First-principles data

α-cristobalite SiO2(101) with 4.9 single silanols per nm², etch step (*O)3SiCl + H2O(g) → (*O)2SiCl(OH) + *OH (H2O breaking the Si-O back bond), 1.63 nm² cell
functional: transition-state theory on rev-vdW-DF2//r2SCAN+rVV10
remark: r2SCAN+rVV10 missed its lab check on barriers; a higher saddle may lie on the way
log base 10 of the per-second reaction rate constant of the adsorbed species at 25 °C: -14.6
log base 10 of the per-second reaction rate constant of the adsorbed species at 250 °C: -3.0
log base 10 of the per-second reaction rate constant of the adsorbed species at 600 °C: 3.2

silicon (001)-2x1 passivated with chlorine except at the sites involved, reaction P(SiH3)3(g) → P(SiH3)2* + SiH3* (dissociative adsorption) at the two atoms of one dimer (bare Si and bare Si), simulation cell of area 2.36 nm²
functional: transition-state theory on HSE06-D3(BJ)//r2SCAN+rVV10 with a ωB97M-V cluster correction
remark: r2SCAN+rVV10 missed its lab check on barriers
base-10 log of the elementary-step rate constant, in s⁻¹, from the adsorbed initial state at 1000 °C: 10.6

otherwise clean Si0.5Ge0.5(001)-2×1, strained to the lattice of Si (−2.0%), reaction SbH* → Sb* + H* (decomposition of an adsorbed fragment; the group's H moves to a surface Si atom that is two bonds from its site) bridging the two atoms of one dimer (Si and Si), 2.36 nm² cell
functional: transition-state theory on HSE06-D3(BJ)//r2SCAN+rVV10
remark: r2SCAN+rVV10 missed its lab check on barriers; one random arrangement of the alloy
log10 of the rate coefficient for crossing the barrier, in s⁻¹, at 400 °C: 9.3
log10 of the rate coefficient for crossing the barrier, in s⁻¹, at 600 °C: 10.1
log10 of the rate coefficient for crossing the barrier, in s⁻¹, at 800 °C: 10.5
log10 of the rate coefficient for crossing the barrier, in s⁻¹, at 1000 °C: 10.9

Ge(111) surface with each topmost Ge atom bonded to one H atom, etch step (*Ge)GeCl3 + HF(g) + H2O(g) → *GeH + GeCl3F(g) + H2O(g) (HF breaking the last Ge-Ge back bond, with H2O as the proton's relay), in-plane cell area of 1.25 nm²
functional: transition-state theory on HSE06-D3(BJ)//r2SCAN+rVV10 with a ωB97M-V cluster correction
remark: r2SCAN+rVV10 missed its lab check on barriers
log base 10 of the per-second reaction rate constant of the adsorbed species at 25 °C: -32.1
log base 10 of the per-second reaction rate constant of the adsorbed species at 250 °C: -13.4
log base 10 of the per-second reaction rate constant of the adsorbed species at 600 °C: -3.4